CoNiZn2 [P4/mmm]; DFT-r2SCAN; density: 8.680 g/cm3; nearest-neighbor distance averaged over all atoms: 2.497 angstrom; a-axis length: 2.684 angstrom; unit-cell parameter c: 6.597 angstrom; average distance from the Co site to its 12 nearest neighbors: 2.594 angstrom
YZn2 [P-62m]; DFT-r2SCAN; density: 6.200 g/cm3; nearest-neighbor distance averaged over all atoms: 2.758 angstrom; a-axis length: 6.951 angstrom; unit-cell parameter c: 4.218 angstrom; average distance from the Y site to its 11 nearest neighbors: 3.122 angstrom
CaNi3B [P4mm]; DFT-r2SCAN; density: 6.065 g/cm3; nearest-neighbor distance averaged over all atoms: 2.173 angstrom; a-axis length: 3.764 angstrom; unit-cell parameter c: 4.385 angstrom; first-shell ⟨d⟩ at the Ni site: 2.032 angstrom
Pd3Au3Cu3In2Sn [P-1]; DFT-PBEsol; density: 12.73 g/cm3; nearest-neighbor distance averaged over all atoms: 2.750 angstrom; a-axis length: 5.518 angstrom; cell length b: 5.633 angstrom; unit-cell parameter c: 6.898 angstrom; mean separation ⟨d⟩ between indium and its 12 closest neighbors: 2.818 angstrom
pyrite-type MgO2, -4.5% isotropic strain within the (001) plane; DFT-HSE06; density: 3.523 g/cm3; nearest-neighbor distance averaged over all atoms: 1.634 angstrom; minimum first-shell distance around O: 1.449 angstrom; maximum first-shell bond length around oxygen: 1.449 angstrom; lattice strain Δd/d0 of the (001) planes: 3.072 % [measured: unstrained MgO2 (Pa-3): density 3.3 g/cm³]
K2HgSiS4 [I-42m]; DFT-r2SCAN; density: 3.201 g/cm3; nearest-neighbor distance averaged over all atoms: 2.423 angstrom; a-axis length: 5.594 angstrom; unit-cell parameter c: 14.43 angstrom; average distance from the K site to its 4 nearest neighbors: 3.043 angstrom
PtAu [Pmmn]; DFT-r2SCAN; density: 19.91 g/cm3; nearest-neighbor distance averaged over all atoms: 2.803 angstrom; a-axis length: 2.837 angstrom; cell length b: 4.025 angstrom; unit-cell parameter c: 5.728 angstrom; shortest Au–X distance (X any atom): 2.803 angstrom
Cs3PO2S2 [Imm2]; DFT-PBEsol; density: 3.706 g/cm3; nearest-neighbor distance averaged over all atoms: 2.275 angstrom; a-axis length: 6.688 angstrom; cell length b: 10.19 angstrom; unit-cell parameter c: 6.915 angstrom; average distance from the P site to its 2 nearest neighbors: 1.538 angstrom